DFT results

According to rev-vdW-DF2, TaO2(OCN) [Pc] has a magnetic moment of 0.0 μB per atom.
At the DFT (r2SCAN) level, Sr3B2N4 [Pm-3m] shows a magnetic moment of 0.0 μB per atom.
According to DFT (r2SCAN), NaAlSi3O8 [Pc] has an electronic permittivity of 2.31, a lowest optical vibration of 38 cm⁻¹ and a highest vibration at Γ, with the longitudinal shift of 1211 cm⁻¹.
According to r²SCAN+rVV10, Pb7GeS8 [P2_13] has a magnetic moment of 0.0 μB per atom.
According to r²SCAN+rVV10, Tl2HgSnTe4 [I-42m] has a lowest optical vibration at Γ of 24 cm⁻¹ and a highest vibration at Γ, with the longitudinal shift of 192 cm⁻¹.
At the r²SCAN+rVV10 level, RbLa(CN2)2 [R-3m] shows a calculated band gap of 3.4 eV.
At the PBE with independent particles and HSE06's gap, where absorption reaches 1 per μm level, LaNbN2S [P4mm] (gap: HSE06, wavelength: 589, thickness: 500) shows a photon energy at which absorption reaches 1 per μm of 1.65 eV.
At the DFT (r2SCAN) level, ScAl2 [P6_3/mmc] shows a share of sunlight that a flat surface absorbs of 40 %, a plasmonic quality −ε1/ε2 at 250 nm of 0.49, a reflectance at 250 nm of 55 % and a contrast of the reflectance between polarisations at 250 nm of 1 points.
At the hybrid DFT (HSE06) level, LiBePdBr5 [Pm] shows a calculated least direct gap of 2.51 eV.
According to r²SCAN with independent particles and r²SCAN's gap, Ba2ZnAs2 [Ibam] has an electronic permittivity by independent particles of 9.73 and a spread of the onset of absorption between polarisations of 0.13 eV.
At the DFT (r2SCAN) level, CaSn2Sb2Te [P4/nmm] shows a density of 5.94 g/cm³, an energy above competing phases of 65 meV/atom, a cohesive energy of 3.25 eV/atom and a states at Fermi level of 0.24 per eV per atom.
According to DFT (r2SCAN), BaIn4Pb4 [I4/mmm] has a density of 8.38 g/cm³, an energy above competing phases of 109 meV/atom, a cohesive energy of 2.72 eV/atom and a states at Fermi level of 0.41 per eV per atom.